[HSE] MnNi5 (space group #65), (010) surface, 20.9 Å film: theoretical energy band gap = 0.0 eV